When gaseous GaCl(OH) (name: chloro(hydroxo)gallium) is calculated with binary-encounter-Bethe (BEB) theory on G0W0 levels//ωB97X-D3(BJ) (remark: not checked against measurements), the k_ion (Maxwellian electrons, kBT = 2 eV) is 2.2e-16 m³/s, the k_ion (Maxwellian electrons, kBT = 3 eV) is 1.8e-15 m³/s, the k_ion (Maxwellian electrons, kBT = 5 eV) is 1.2e-14 m³/s and the k_ion (Maxwellian electrons, kBT = 10 eV) is 5.9e-14 m³/s. When gaseous ZnCl(OtBu) (name: (tert-butoxo)chlorozinc) is calculated with binary-encounter-Bethe (BEB) theory on G0W0 levels//ωB97X-D3(BJ) (remark: not checked against measurements), the k_ion (Maxwellian electrons, kBT = 2 eV) is 3.1e-16 m³/s, the k_ion (Maxwellian electrons, kBT = 3 eV) is 3e-15 m³/s, the k_ion (Maxwellian electrons, kBT = 5 eV) is 2.2e-14 m³/s and the k_ion (Maxwellian electrons, kBT = 10 eV) is 1.2e-13 m³/s. We ran binary-encounter-Bethe (BEB) theory on G0W0 levels//ωB97X-D3(BJ) on gaseous ZnH(CF3) (name: hydrido(trifluoromethyl)zinc) (remark: not checked against measurements) and found that its k_ion (Maxwellian electrons, kBT = 2 eV) is 6.2e-17 m³/s, its k_ion (Maxwellian electrons, kBT = 3 eV) is 6.9e-16 m³/s, its k_ion (Maxwellian electrons, kBT = 5 eV) is 5.9e-15 m³/s and its k_ion (Maxwellian electrons, kBT = 10 eV) is 4e-14 m³/s. When gaseous Si(SiCl3)Cl (name: chloro(trichlorosilyl)silicon) is calculated with binary-encounter-Bethe (BEB) theory on G0W0 levels//ωB97X-D3(BJ) (remark: not checked against measurements), the k_ion (Maxwellian electrons, kBT = 2 eV) is 5.3e-16 m³/s, the k_ion (Maxwellian electrons, kBT = 3 eV) is 4.4e-15 m³/s, the k_ion (Maxwellian electrons, kBT = 5 eV) is 2.9e-14 m³/s and the k_ion (Maxwellian electrons, kBT = 10 eV) is 1.5e-13 m³/s. We ran binary-encounter-Bethe (BEB) theory on G0W0 levels//ωB97X-D3(BJ) on gaseous Be(OH) (name: hydroxoberyllium) (remark: not checked against measurements) and found that its k_ion (Maxwellian electrons, kBT = 2 eV) is 2.8e-16 m³/s, its k_ion (Maxwellian electrons, kBT = 3 eV) is 1.6e-15 m³/s, its k_ion (Maxwellian electrons, kBT = 5 eV) is 8.1e-15 m³/s and its k_ion (Maxwellian electrons, kBT = 10 eV) is 3.4e-14 m³/s. We ran binary-encounter-Bethe (BEB) theory on G0W0 levels//ωB97X-D3(BJ) on gaseous BHCl (name: chlorohydridoboron) (remark: not checked against measurements) and found that its k_ion (Maxwellian electrons, kBT = 2 eV) is 1.8e-16 m³/s, its k_ion (Maxwellian electrons, kBT = 3 eV) is 1.3e-15 m³/s, its k_ion (Maxwellian electrons, kBT = 5 eV) is 8.3e-15 m³/s and its k_ion (Maxwellian electrons, kBT = 10 eV) is 4.2e-14 m³/s. We ran binary-encounter-Bethe (BEB) theory on G0W0 levels//ωB97X-D3(BJ) on gaseous Ir(SiH3)(CO)2 (name: dicarbonyl(silyl)iridium) (remark: not checked against measurements) and found that its k_ion (Maxwellian electrons, kBT = 2 eV) is 8e-16 m³/s, its k_ion (Maxwellian electrons, kBT = 3 eV) is 5.3e-15 m³/s, its k_ion (Maxwellian electrons, kBT = 5 eV) is 2.9e-14 m³/s and its k_ion (Maxwellian electrons, kBT = 10 eV) is 1.4e-13 m³/s. When gaseous ScCl3 (name: scandium trichloride) is calculated with binary-encounter-Bethe (BEB) theory on G0W0 levels//ωB97X-D3(BJ) (remark: not checked against measurements), the k_ion (Maxwellian electrons, kBT = 2 eV) is 2.4e-16 m³/s, the k_ion (Maxwellian electrons, kBT = 3 eV) is 2.4e-15 m³/s, the k_ion (Maxwellian electrons, kBT = 5 eV) is 1.8e-14 m³/s and the k_ion (Maxwellian electrons, kBT = 10 eV) is 9.7e-14 m³/s.